Crystal & Symmetry & Functional & Energy above this phase of the most stable alternative polymorph from a structure search [meV per atom] \\
\hline
Ba2Ag3In & Cm & a search for other structures (r2SCAN, from learned potentials' guesses) & -13 \\
tetragonal MgAgHg & I4mm, tetragonal & a search for other structures (r2SCAN, from learned potentials' guesses) & 10 \\
trigonal NaCaLuF$_6$ & P3, trigonal & a search for other structures (r2SCAN, from learned potentials' guesses) & -2 \\
TaW5 & Cmmm & a search for other structures (r2SCAN, from learned potentials' guesses) & 0.0 \\